{"formula": "Cd2OS", "sg": "P3m1", "case": "+3.6% biaxial strain in the (0001) plane", "xc": "optB86b-vdW", "energy relative to the unstrained cell [meV/atom]": 14.41, "mean in-plane stress, positive in tension [GPa]": 3.018}
{"formula": "CdZnTe₂", "sg": "P4̄m2", "case": "-0.5% strain applied along the [100] axis", "xc": "MACE-MPA-0 (machine-learned potential)", "energy relative to the unstrained cell [meV/atom]": 0.114, "uniaxial stress, positive in tension [GPa]": -0.219}
{"formula": "MgHgS2", "sg": "R3m", "case": "-2.4% uniaxial strain along [11-20]", "xc": "PET-MAD-S 1.6 (machine-learned potential)", "energy relative to the unstrained cell [meV/atom]": 2.033, "uniaxial stress, positive in tension [GPa]": -1.090}
{"formula": "InAlN₂", "sg": "P3m1", "case": "+1.6% (0001) biaxial strain", "xc": "WC", "energy relative to the unstrained cell [meV/atom]": 6.237, "mean in-plane stress, positive in tension [GPa]": 4.657}
{"formula": "Na₄SSe", "sg": "P4/mmm", "case": "-2% (001) biaxial strain", "xc": "DFT (PBEsol)", "energy relative to the unstrained cell [meV/atom]": 4.411, "mean in-plane stress, positive in tension [GPa]": -1.181}
{"formula": "Pb₂SeTe", "sg": "R3̄m", "case": "+1% (0001) biaxial strain", "xc": "PET-MAD-S 1.6 (machine-learned potential)", "energy relative to the unstrained cell [meV/atom]": 1.003, "mean in-plane stress, positive in tension [GPa]": 0.496}
{"formula": "Ba2SrTi3O9", "sg": "P4mm", "case": "-0.8% biaxial strain in the (001) plane", "xc": "PET-MAD-S 1.6 (machine-learned potential)", "energy relative to the unstrained cell [meV/atom]": 1.517, "mean in-plane stress, positive in tension [GPa]": -2.427}
{"formula": "CsKCl2", "sg": "R-3m", "case": "-0.5% biaxial strain in the (0001) plane", "xc": "DFT (PBEsol)", "energy relative to the unstrained cell [meV/atom]": 0.141, "mean in-plane stress, positive in tension [GPa]": -0.104}
{"formula": "skutterudite iridium triantimonide", "case": "-1.6% strain applied along the [111] axis", "xc": "DFT (r2SCAN)", "energy relative to the unstrained cell [meV/atom]": 3.085, "uniaxial stress, positive in tension [GPa]": -2.433}
{"formula": "WMoN2", "sg": "P-3m1", "case": "+2.4% biaxial strain in the (10-10) plane", "xc": "MACE-MPA-0 (machine-learned potential)", "energy relative to the unstrained cell [meV/atom]": 28.32, "mean in-plane stress, positive in tension [GPa]": 18.20}
{"formula": "Lu₂ScAlO₆", "sg": "R3̄", "case": "applied [11̄00]–[0001] shear of +0.75%", "xc": "DFT (PBEsol)", "energy relative to the unstrained cell [meV/atom]": 0.132, "shear stress [GPa]": 0.470}
{"formula": "Ag₂Cu₃NiSn₂", "sg": "Pm", "case": "+3% axial strain along [001] at fixed cross-section", "xc": "MACE-MPA-0 (machine-learned potential)", "energy relative to the unstrained cell [meV/atom]": 5.502, "uniaxial stress, positive in tension [GPa]": 3.488}
{"formula": "GaAl2F9", "sg": "P4/mmm", "case": "-0.5% uniaxial strain along [110]", "xc": "DFT (PBEsol)", "energy relative to the unstrained cell [meV/atom]": 0.207, "uniaxial stress, positive in tension [GPa]": -0.678}
{"formula": "NiO", "sg": "Fm-3m", "case": "-1.2% biaxial strain in the (001) plane", "xc": "MACE-MPA-0 (machine-learned potential)", "remark": "not the ground state", "energy relative to the unstrained cell [meV/atom]": 3.451, "mean in-plane stress, positive in tension [GPa]": -4.860}
{"formula": "Ge₇Si₅", "sg": "Cm", "case": "-2.4% (001) biaxial strain", "xc": "DFT (PBEsol)", "remark": "doubtful", "energy relative to the unstrained cell [meV/atom]": 13.37}
{"formula": "HgPbO₃", "sg": "R32", "case": "+1% (0001) biaxial strain", "xc": "DFT (PBEsol)", "energy relative to the unstrained cell [meV/atom]": 1.892, "mean in-plane stress, positive in tension [GPa]": 2.049}
{"formula": "PtHgIn", "sg": "P3m1", "case": "-3.6% (0001) biaxial strain", "xc": "DFT (r2SCAN)", "remark": "doubtful", "energy relative to the unstrained cell [meV/atom]": 18.48}
{"formula": "Na₂HCl", "sg": "R3̄m", "case": "+2% (0001) biaxial strain", "xc": "PET-MAD-S 1.6 (machine-learned potential)", "energy relative to the unstrained cell [meV/atom]": 2.354, "mean in-plane stress, positive in tension [GPa]": 0.987}
{"formula": "rutile (titanium dioxide)", "case": "-2% (001) biaxial strain", "xc": "PET-OMat-S (machine-learned potential)", "energy relative to the unstrained cell [meV/atom]": 9.096, "mean in-plane stress, positive in tension [GPa]": -6.968}
{"formula": "ZrSiS (zirconium silicon sulfide)", "sg": "P4/nmm", "case": "+1.6% (110) biaxial strain", "xc": "DFT (PBEsol)", "energy relative to the unstrained cell [meV/atom]": 7.969, "mean in-plane stress, positive in tension [GPa]": 4.889}
{"formula": "Mo3Ag", "sg": "P2/m", "case": "+3% uniaxial strain along [100]", "xc": "PET-MAD-S 1.6 (machine-learned potential)", "energy relative to the unstrained cell [meV/atom]": 6.827, "uniaxial stress, positive in tension [GPa]": 4.392}
{"formula": "Pd3Ni5Si8", "sg": "Cm", "case": "-1.5% uniaxial strain along [001]", "xc": "PET-OMat-S (machine-learned potential)", "energy relative to the unstrained cell [meV/atom]": 1.224, "uniaxial stress, positive in tension [GPa]": -2.008}
{"formula": "WMoS₄", "sg": "P6̄m2", "case": "-1% (0001) biaxial strain", "xc": "PBE+D3(BJ)", "energy relative to the unstrained cell [meV/atom]": 3.441, "mean in-plane stress, positive in tension [GPa]": -3.048}
{"formula": "SrZrN₂", "sg": "R3̄m", "case": "-2.4% (0001) biaxial strain", "xc": "BLYP", "energy relative to the unstrained cell [meV/atom]": 19.66, "mean in-plane stress, positive in tension [GPa]": -8.937}
{"formula": "MgPb", "sg": "P4/mmm", "case": "+1.2% (001) biaxial strain", "xc": "DFT (PBE)", "remark": "doubtful", "energy relative to the unstrained cell [meV/atom]": 1.963}
{"formula": "HfSnCl₈", "sg": "P2", "case": "-4.5% strain applied along the [100] axis", "xc": "PET-MAD-S 1.6+D3(BJ) (machine-learned potential)", "energy relative to the unstrained cell [meV/atom]": 6.734, "uniaxial stress, positive in tension [GPa]": -1.709}
{"formula": "Y₂Sc₃N₅", "sg": "C2/m", "case": "-0.75% (001) biaxial strain", "xc": "MACE-MPA-0+D3(BJ) (machine-learned potential)", "energy relative to the unstrained cell [meV/atom]": 1.924, "mean in-plane stress, positive in tension [GPa]": -3.298}
{"formula": "ZnInGaTe₄", "sg": "C2", "case": "-3% (001) biaxial strain", "xc": "PET-OMat-S (machine-learned potential)", "energy relative to the unstrained cell [meV/atom]": 12.64, "mean in-plane stress, positive in tension [GPa]": -2.093}
{"formula": "IrO₂ (iridium oxide)", "sg": "P4₂/mnm", "case": "-1.5% (001) biaxial strain", "xc": "PET-OMAD-S (machine-learned potential)", "energy relative to the unstrained cell [meV/atom]": 7.274, "mean in-plane stress, positive in tension [GPa]": -7.602}
{"formula": "BiSbTe3", "sg": "R-3m", "case": "+3% uniaxial strain along [1-100]", "xc": "PBE+D3(BJ)", "energy relative to the unstrained cell [meV/atom]": 4.397, "uniaxial stress, positive in tension [GPa]": 1.442}
{"formula": "Ge₃Si₃N₈", "sg": "P6̄", "case": "+3% biaxial (0001) strain at constant perpendicular cell length", "xc": "PET-OMAD-S (machine-learned potential)", "energy relative to the unstrained cell [meV/atom]": 30.23, "mean in-plane stress, positive in tension [GPa]": 13.44}
{"formula": "Ge₂CO₂", "sg": "I4̄m2", "case": "-0.8% (001) biaxial strain", "xc": "PBE+D3(BJ)", "energy relative to the unstrained cell [meV/atom]": 1.379, "mean in-plane stress, positive in tension [GPa]": -2.227}